breaking of the Si–N bond by two molecules of aqueous HF in a Si(NH₂)₂(OH)-N(SiH₃)₂ cluster representing silicon nitride, explicit solvation by 3 extra waters, 1 molar etchant in preassociated form, associative channel, distinct from the lowest channel identified; PBE0-D3(BJ)/SMD//B3LYP-D4 (remark: this method missed its lab check; the vibrations don't confirm a saddle; ωB97M-V's Si-N barriers are far below those from measured etch rates); Gibbs free energy barrier at 25 °C (largest rise from the reactants or any preceding minimum): 80.1 kJ mol⁻¹
cleavage of the Sn–O bond by aqueous HF₂⁻ in the Sn(OH)₃-OSn(OH)₃ cluster model of SnO₂, 4 extra explicit H2O, [etchant] = 1 M, incoming ligand coordinates to the metal first; ωB97M-V/C-PCM//B3LYP-D4 (remark: this method missed its lab check; the metal has fewer neighbors than in many solids, so may react far more easily than its film; the metal may hold too few waters; ωB97M-V's barriers on metals are below measured ones; forms with a further bridge, which can be much lower, were left out); Gibbs free energy barrier at 25 °C (largest rise from the reactants or any preceding minimum): 49.7 kJ mol⁻¹; log10 k (Eyring, per bond, k in s⁻¹, 25 °C, 1 M etchant): 4.1
the aqueous cleavage of the Ge-Ge bond of GeH(GeH3)2-GeH3 (a cluster model of germanium) by HF2⁻ with NH4⁺, 3 further explicit waters, etchant at 1 mol/L, its parts already together, direct path with no adduct; ωB97M-V/C-PCM//B3LYP-D4 (remark: this method missed its lab check; rough, as its top isn't a saddle; ωB97M-V's barriers for Ge and SiGe are far above those from measured etch rates); Gibbs free energy barrier at 25 °C (largest rise from the reactants or any preceding minimum): 169.3 kJ mol⁻¹; common logarithm of the transition-state theory (TST) rate per bond per second with 1 molar pre-associated etchant at 25 °C: -16.9
the aqueous oxidation of the Si-Si bond of SiF2-Si on an edge of a ten-atom cage cut from silicon and capped with H, as on a (100) face (a cluster model of silicon) by ClO⁻, 3 further explicit waters, etchant at 1 mol/L, an alternative to the lowest path found, multistep oxidation; ωB97M-V/SMD//B3LYP-D4 (remark: this method missed its lab check; rough, as a constrained structure stands in for a saddle; only the oxidant's O transfer was searched, and its Cl transfer may be much faster); Gibbs free energy barrier at 25 °C (largest rise from the reactants or any preceding minimum): 39.7 kJ mol⁻¹
the aqueous cleavage of the Ge-Ge bond of GeH2(GeH3)-GeH3 (a cluster model of germanium) by HF, 1 further explicit water, etchant at 1 mol/L, direct path with no adduct; LC-ωPBE-D3(BJ)/SMD//B3LYP-D4 (remark: this method missed its lab check; ωB97M-V's barriers for Ge and SiGe are far above those from measured etch rates); Gibbs free energy barrier at 25 °C (largest rise from the reactants or any preceding minimum): 203.0 kJ mol⁻¹; log10 k (Eyring, per bond, k in s⁻¹, 25 °C, 1 M etchant): -22.8
aqueous cleavage of the Si-O bond of Si(OH)3-OGe(OH)3 (a cluster model of SiGe's oxide) by OH⁻ with N(CH3)4⁺, with 3 extra water molecules treated explicitly, 1 mol L⁻¹ preassembled etchant, via an associative pathway; ωB97M-V/SMD//B3LYP-D4 (remark: this method missed its lab check); Gibbs free energy barrier at 25 °C (largest rise from the reactants or any preceding minimum): 43.9 kJ mol⁻¹; common logarithm of the transition-state theory (TST) rate per bond per second with 1 molar pre-associated etchant at 25 °C: 5.1
Si–P rupture in SiF₃–PH₂ by HF₂⁻ in aqueous medium (cluster model, Si:P), 3 additional explicit H₂O, etchant at 1 mol L⁻¹, alternative pathway (associative) rather than the lowest found; r²SCAN-D4/SMD//B3LYP-D4 (remark: this method missed its lab check; rough, as a constrained structure stands in for a saddle); Gibbs free energy barrier at 25 °C (largest rise from the reactants or any preceding minimum): 31.0 kJ mol⁻¹
the aqueous cleavage of the Si-N bond of Si(OH)2F-NHSiH3 (a cluster model of silicon nitride) by two HF, 3 further explicit waters, etchant at 1 mol/L, its parts already together, an alternative to the lowest path found, associative path; PBE0-D3(BJ)/SMD//B3LYP-D4 (remark: this method missed its lab check; ωB97M-V's Si-N barriers are far below those from measured etch rates); Gibbs free energy barrier at 25 °C (largest rise from the reactants or any preceding minimum): 47.2 kJ mol⁻¹
HCl-assisted H₂O₂ oxidation of the Si-Si bond of the Si model cluster SiH(SiH₃)(OH)-SiH₃ in aqueous solution, 3 more explicit waters, c(etchant) = 1 mol/L, etchant preassembled, oxidation in multiple steps; ωB97M-V/SMD//B3LYP-D4 (remark: this method missed its lab check); Gibbs free energy barrier at 25 °C (largest rise from the reactants or any preceding minimum): 99.8 kJ mol⁻¹; common logarithm of the transition-state theory (TST) rate per bond per second with 1 molar pre-associated etchant at 25 °C: -4.7
the aqueous oxidation of the Si-Ge bond of Si(GeH3)(OH)2-GeH3 (a cluster model of SiGe) by HO2⁻, 6 further explicit waters, etchant at 1 mol/L, multistep oxidation; r²SCAN-D4/SMD//B3LYP-D4 (remark: this method missed its lab check; ωB97M-V's barriers for Ge and SiGe are far above those from measured etch rates); Gibbs free energy barrier at 25 °C (largest rise from the reactants or any preceding minimum): 41.8 kJ mol⁻¹; log10 k (Eyring, per bond, k in s⁻¹, 25 °C, 1 M etchant): 5.5
Si–O bond cleavage in SiF₃-OSiH₃ (a cluster model of SiO₂) by H₃PO₄ in aqueous solution, without additional explicit water molecules, etchant 1 mol L⁻¹, associative route; ωB97M-V/SMD//B3LYP-D4 (remark: this method missed its lab check); Gibbs free energy barrier at 25 °C (largest rise from the reactants or any preceding minimum): 56.0 kJ mol⁻¹; log10 k (Eyring, per bond, k in s⁻¹, 25 °C, 1 M etchant): 3.0; log_10 of the per-bond second-order Eyring rate constant (M⁻¹ s⁻¹) at 25 °C in the dilute limit: 3.0
aqueous cleavage of the Si-Si bond of SiH(OSiH3)2-SiH3 (a cluster model of silicon's native oxide) by HF2⁻ with NH4⁺, with 3 extra water molecules treated explicitly, 1 mol L⁻¹ preassembled etchant, via an associative pathway; LC-ωPBE-D3(BJ)/SMD//B3LYP-D4 (remark: this method missed its lab check; B3LYP-D4 and ωB97M-V disagree, so the saddle may be misplaced); Gibbs free energy barrier at 25 °C (largest rise from the reactants or any preceding minimum): 87.8 kJ mol⁻¹; common logarithm of the transition-state theory (TST) rate per bond per second with 1 molar pre-associated etchant at 25 °C: -2.6
the aqueous cleavage of the Si-N bond of Si(NHSiH3)2(NH2)-NHSiH3 (a cluster model of silicon nitride) by acid hydrolysis with H3O⁺, 3 further explicit waters, etchant at 1 mol/L, an alternative to the lowest path found, associative path; PBE0-D3(BJ)/SMD//B3LYP-D4 (remark: this method missed its lab check; rough, as a constrained structure stands in for a saddle; ωB97M-V's Si-N barriers are far below those from measured etch rates); Gibbs free energy barrier at 25 °C (largest rise from the reactants or any preceding minimum): 37.5 kJ mol⁻¹
Zn-S bond breaking by acid hydrolysis (H₃O⁺, aqueous) in the Zn(OH)(H₂O)₂-SH cluster model of ZnS, hydrolysis in 1 M etchant with 3 extra explicit solvent waters; ωB97M-V/C-PCM//B3LYP-D4 (remark: this method missed its lab check; the metal has fewer neighbors than in many solids, so may react far more easily than its film; the metal may hold too few waters; ωB97M-V's barriers on metals are below measured ones); Gibbs free energy barrier at 25 °C (largest rise from the reactants or any preceding minimum): 57.3 kJ mol⁻¹; log10 k (Eyring, per bond, k in s⁻¹, 25 °C, 1 M etchant): 2.8
aqueous oxidation of the Si-B bond of Si(OH)3-BH3⁻ (a cluster model of boron-doped silicon) by HO2⁻, 3 additional explicit waters, etchant concentration 1 mol L⁻¹, via a stepwise oxidation mechanism, not the lowest route located; ωB97M-V/C-PCM//B3LYP-D4 (remark: this method missed its lab check; continuum solvation is poor at so high a charge); Gibbs free energy barrier at 25 °C (largest rise from the reactants or any preceding minimum): 94.4 kJ mol⁻¹
wet-etch reaction in which liquid water breaks the Ge-Ge bond of germanium modeled as a Ge(GeH₃)(OH)₂-GeH₃ cluster, in pure water, 2 extra waters treated explicitly, direct reaction without adduct formation, not the most favorable pathway found; r²SCAN-D4/SMD//B3LYP-D4 (remark: this method missed its lab check; ωB97M-V's barriers for Ge and SiGe are far above those from measured etch rates); Gibbs free energy barrier at 25 °C (largest rise from the reactants or any preceding minimum): 137.0 kJ mol⁻¹